Calculated properties

According to HSE12, PdHg (P213) has a theoretical Eg of 0.0 eV.
At the r²SCAN level, a slab cut parallel to the (100) plane of MoIr8 (approximately 8 Å thick, {110} in cubic notation, with cobalt replacing the outermost iridium) shows a theoretical Eg of 0.0 eV.
According to r²SCAN, the (100) facet of orthorhombic CsRbTlSb (Imm2) (slab thickness = 6.9 Å) has a theoretical Eg of 0.0 eV.
According to GGA-PBEsol, the (111) facet of cubic Ca2Rh6B (Fm-3m) (slab thickness = 14.0 Å) has a theoretical Eg of 0.0 eV.
According to GGA-PBEsol, the (10-11) facet of hexagonal HfCu2 (P6/mmm) (slab thickness = 11.2 Å) has a theoretical Eg of 0.0 eV.
At the HSE12s level, Zr3CN (Imm2) shows a theoretical Eg of 0.0 eV.
At the LDA level, the (010) facet of monoclinic La2Co2Ge2N (C2/m) (slab thickness = 9.8 Å) shows a theoretical Eg of 0.0 eV.
According to HSE06, the (11-20) surface of In3Ga2P4Sb (R3m) (8.2 Å film) has a theoretical Eg of 1.7 eV.
According to PBEsol+DMFT, the (010) surface of Fe6PdNi5 (Cmmm) (10.6 Å film) has a theoretical Eg of 0.0 eV.
At the HSE06 level, a two-dimensional structure of monoclinic SrPb2O2Cl2 (C2/m) (1 ML) shows a theoretical Eg of 4.1 eV.
At the MS-B86bl level, a slab cut parallel to the (100) plane of Mg4PdAl (roughly 10 Å in thickness, outermost Mg sites occupied by Ag) shows a theoretical Eg of 0.0 eV.
At the LDA level, a (010) film of BaIr2Sn2 (about 12 Å thick (on the ordered crystal's own axes)) shows a theoretical Eg of 0.0 eV.
According to r2SCAN0, monoclinic AlGa3NPAs2 (Cm) has a theoretical Eg of 2.1 eV.
According to B3PW91, orthorhombic In3AlSbAs3 (Amm2) has a theoretical Eg of 0.9 eV.
According to HSE06+D3(BJ), a sheet of ZrTeHI (R3m) (2 layers) has a theoretical Eg of 1.1 eV.
At the HSE12s level, the (110) surface of RuCoGa2 (Fm-3m) (4.1 Å film) shows a theoretical Eg of 0.0 eV.
According to HSE06, the (100) surface of Pd3Au (I4/mmm) (5.9 Å film) has a theoretical Eg of 0.0 eV.
At the LDA level, the (100) facet of orthorhombic Sc2Se (Pnma) (slab thickness = 3.6 Å) shows a theoretical Eg of 0.0 eV.
According to HSE06, orthorhombic CaCrO4 (Imma) has a theoretical Eg of 4.2 eV.
At the DD-RSH-CAM level, triclinic SbAsN2O2 (P1) shows a theoretical Eg of 4.2 eV.
At the HSE06 level, tetragonal Si2C (I41/amd) shows a theoretical Eg of 0.0 eV.
According to DD-r2SCANH, tetragonal Zn3Se2S (I-4m2) has a theoretical Eg of 3.0 eV.
According to WC, the (100) surface of CdZn4Te5 (I-4) (14.6 Å film) has a theoretical Eg of 1.1 eV.
At the HSE06 level, the (0001) facet of trigonal Co3Si2 (P-3m1) (slab thickness = 9.3 Å) shows a theoretical Eg of 0.0 eV.